Crystal	Case	Theory	Remark	Trap energy E_T − E_V for the +1/0 transition, with respect to the a-ZrO2 valence band [eV]
V_O–H complex near the a-ZrO2/a-Al2O3 interface	at a depth of 0.9 Å in amorphous Al2O3 from interface 1	HISS	one site in one model; the glass itself may hold the carrier; a nearby site is lower; a lower state of another sort isn't counted; the same calculation in HSE06 missed its lab check	5.32